First-principles data

Q: What does ωB97M-V//ωB97X-D3(BJ) give for gaseous SnI4 (name: tin tetraiodide)?
A: The I 5p share of the orbital emptied by vertical ionization is 99 % and the root-mean-square radius of the orbital emptied by vertical ionization is 2.2 Å.

Task: estimate the r2SCAN+rVV10 result for a Pca2_1 ZrO<sub>2</sub> (010) slab in vacuum (6 cation layers) (polar axis [001], H<sub>2</sub>O-covered surfaces (4 H<sub>2</sub>O/27 Å² each)) (remark: not checked against measurements; some molecules are loosely bound and turn easily; sensitive to the arrangement of H).
Answer: change from the bulk in the spacing between cation layers 1 and 2 (counted from the face with the higher vacuum level) -1.0 %, change from the bulk in the spacing between cation layers 2 and 3 (counted from the face with the higher vacuum level) 0.1 %, change from the bulk in the spacing between cation layers 3 and 4 (counted from the face with the higher vacuum level) 0.4 %, change from the bulk in the spacing between cation layers 4 and 5 (counted from the face with the higher vacuum level) -0.7 % and change from the bulk in the spacing between cation layers 5 and 6 (counted from the face with the higher vacuum level) 5.2 %